First-principles data

| compound | symmetry | case | functional | remark | result |
|---|---|---|---|---|---|
| HgI | I4/mmm | at 2 GPa | r2SCAN+D3(BJ) | - | hole mass (harmonic mean over directions) 0.410 m_e |
| C4H10N2S4 | P21/c | +4.5% shear strain between [010] and [001] | rVV10 | doubtful | hole mass (harmonic mean over directions) 1.328 m_e |
| BaIn$_2$O$_4$ | R-3m | - | TASK | doubtful | hole mass (harmonic mean over directions) 2.967 m_e |
| chalcopyrite copper aluminum selenide | - | (100) biaxial strain, ε$_∥$ = +3%, ε$_⊥$ = 0 | optB86b-vdW+U | - | hole mass (harmonic mean over directions) 0.382 m_e |
| C$_{16}$H$_{10}$HgN$_4$O$_2$ | P-1 | - | TASK | - | hole mass (harmonic mean over directions) 1.848 m_e |
| wurtzite magnesium selenide | P6$_3$mc | -0.75% uniaxial deformation along [11-20] | WC | - | hole mass (harmonic mean over directions) 0.582 m_e; energy relative to the unstrained cell 0.178 meV/atom; uniaxial stress, positive in tension -0.295 GPa |
| NaZrPO$_5$ | C2/c | +3.6% equibiaxial strain in (001) | GAM | doubtful | hole mass (harmonic mean over directions) 0.955 m_e |
| LuNiF$_5$ | C2/c | - | r2SCAN | doubtful | hole mass (harmonic mean over directions) 7.820 m_e |
| Ba$_2$Sr$_2$SiGe | P-4m2 | - | vdW-DF-C09 | doubtful | hole mass (harmonic mean over directions) 0.508 m_e |
| Rb$_2$GeClBr$_5$ | I4mm | (001) biaxial strain, ε$_∥$ = +2.4%, ε$_⊥$ = 0 | HSE06 | doubtful | hole mass (harmonic mean over directions) 1.448 m_e |
| Sr$_3$MoO$_6$ | P2$_1$/c | - | r2SCAN | doubtful | hole mass (harmonic mean over directions) 4.132 m_e |
| YTaO4 | Cmc21 | - | PBEsol | doubtful | hole mass (harmonic mean over directions) 2.098 m_e |